Computed values

With r2SCAN + spin-orbit coupling, we obtain for electrons in Tl3V5O14 (No. 157) a maximum PF/τ at room temperature of 18 ×10¹⁰ W/(m K² s), a maximum PF/τ at 600 K of 25 ×10¹⁰ W/(m K² s) and a maximum PF/τ at 900 K of 23 ×10¹⁰ W/(m K² s).
With r2SCAN + spin-orbit coupling, we obtain for electrons in SrCa2As2 (No. 164) a maximum PF/τ at room temperature of 12 ×10¹⁰ W/(m K² s), a maximum PF/τ at 600 K of 33 ×10¹⁰ W/(m K² s) and a maximum PF/τ at 900 K of 48 ×10¹⁰ W/(m K² s).